First-principles data

[HISS + transition-state theory with r2SCAN prefactors] amorphous indium zinc oxide (In:Zn = 1:5 in atomic ratio) with interstitial hydrogen, mean value over samples (remark: a learned potential made the glass; the activation energy is too high, to judge by measurements): log₁₀ D_eff (cm² s⁻¹) at 100 °C, accounting for trapping in charge state -1, with the Fermi level at the conduction-band minimum = -17.3
[HISS + transition-state theory with r2SCAN prefactors] O-vacancy defect in an a-In-Ga-O film composition of In:Ga = 1:2 (atomic), 180-atom supercell, sample 3 (remark: a learned potential made the glass; not checked against measurements): log₁₀ D_eff (cm² s⁻¹) at 100 °C, accounting for trapping in charge state 0, with the Fermi level at the conduction-band minimum = -22.8, log₁₀ D_eff (cm² s⁻¹) at 200 °C, accounting for trapping in charge state 0, with the Fermi level at the conduction-band minimum = -17.9, log₁₀ D_eff (cm² s⁻¹) at 300 °C, accounting for trapping in charge state 0, with the Fermi level at the conduction-band minimum = -14.6, log₁₀ D_eff (cm² s⁻¹) at 400 °C, accounting for trapping in charge state 0, with the Fermi level at the conduction-band minimum = -12.4
[HSE06 + transition-state theory with r2SCAN prefactors] a-Ga₂O₃ with interstitial H, 180-atom supercell, sample 5 (remark: a learned potential made the glass; the activation energy is too high, to judge by measurements): log10 diffusion coefficient (cm²/s) of the defect with charge +1 at T = 100 °C = -19.1, log10 diffusion coefficient (cm²/s) of the defect with charge +1 at T = 200 °C = -15.3, log10 diffusion coefficient (cm²/s) of the defect with charge +1 at T = 300 °C = -12.9, log10 diffusion coefficient (cm²/s) of the defect with charge +1 at T = 400 °C = -11.2
[HSE06 + transition-state theory with r2SCAN prefactors] H interstitial in amorphous In-Ga-Zn-O (In:Ga:Zn = 2:1:2), 161-atom supercell, sample 2 (remark: a learned potential made the glass; the activation energy is too high, to judge by measurements): log10 diffusion coefficient (cm²/s) of the defect with charge +1 at T = 100 °C = -20.5, log10 diffusion coefficient (cm²/s) of the defect with charge +1 at T = 200 °C = -16.3, log10 diffusion coefficient (cm²/s) of the defect with charge +1 at T = 300 °C = -13.5, log10 diffusion coefficient (cm²/s) of the defect with charge +1 at T = 400 °C = -11.6
[HSE06 (relaxed in HSE06) + transition-state theory with r2SCAN prefactors] H interstitial in amorphous In-Ga-Mg-O (In:Ga:Mg = 1:1:1), mean value over samples (remark: a learned potential made the glass; the activation energy is too high, to judge by measurements on In-Ga-Zn oxides): log₁₀ D_eff (cm² s⁻¹) at 100 °C, accounting for trapping in charge state -1, with the Fermi level at the conduction-band minimum = -20.2, log₁₀ D_eff (cm² s⁻¹) at 200 °C, accounting for trapping in charge state -1, with the Fermi level at the conduction-band minimum = -16.1, log₁₀ D_eff (cm² s⁻¹) at 300 °C, accounting for trapping in charge state -1, with the Fermi level at the conduction-band minimum = -13.5, log₁₀ D_eff (cm² s⁻¹) at 400 °C, accounting for trapping in charge state -1, with the Fermi level at the conduction-band minimum = -11.6
[HSE06 (relaxed in HSE06) + transition-state theory with r2SCAN prefactors] H interstitial in amorphous In-Ga-Zn-O (In:Ga:Zn = 1:3:2), 168-atom supercell, sample 1 (remark: a learned potential made the glass; the activation energy is too high, to judge by measurements): log10 diffusion coefficient (cm²/s) of the defect with charge +1 at T = 100 °C = -19.1, log10 diffusion coefficient (cm²/s) of the defect with charge +1 at T = 200 °C = -15.4
[DD-PBE0 + transition-state theory with r2SCAN prefactors] low-density amorphous InGaZnO₄ (mass density 5.24 g/cm³) containing an H_i defect, 168-atom supercell, sample 2 (remark: a learned potential made the glass; the activation energy is too high, to judge by measurements): log10 diffusion coefficient (cm²/s) of the defect with charge +1 at T = 100 °C = -15.1, log10 diffusion coefficient (cm²/s) of the defect with charge +1 at T = 200 °C = -12.4, log10 diffusion coefficient (cm²/s) of the defect with charge +1 at T = 300 °C = -10.7, log10 diffusion coefficient (cm²/s) of the defect with charge +1 at T = 400 °C = -9.5